DFT results

compound & space group & case & lab value & functional & result \\
\hline
Mg₆SSeTe₄ & #5 & - & - & PBEsol & volume 23.4 Å³/atom \\
chalcopyrite AgAlTe₂ & - & iron on the aluminum site, 1 out of 8 & undoped AgAlTe2 (chalcopyrite, I-42d): band gap = 2.2 eV & WC & calculated widest band gap in the vicinity of the Fermi level 0.341 eV; calculated electronic gap between occupied and empty levels 0.097 eV \\